Calculated properties

rhombohedral Bi2Se3 (R-3m) / vdW-DF-C09 / computed E$_{g}$: 0.18 eV [expt.: band gap 0.27 eV (tetradymite, 298 K)]
SnHfS$_{3}$ (#62), -2% uniaxial strain along [010] / DFT-PBEsol / computed E$_{g}$: 0.81 eV
Ba$_{2}$RuTaO$_{6}$ (#123), +2% biaxial strain in the (001) plane / DFT-PBE / electronic density of states near the Fermi level (within about 0.2 eV): 0.287 states/eV per atom / DOS spin polarization near E$_{F}$: -46.69 % / maximum local spin moment: 0.914 μ_B / E$_{strain}$: 11.03 meV/atom / average in-plane normal stress (+ tensile, − compressive): 6.554 GPa
PbTiN2 (P4/nmm), -3.6% biaxial strain in the (100) plane / DFT-r2SCAN / atomic volume: 13.9 Å³ per atom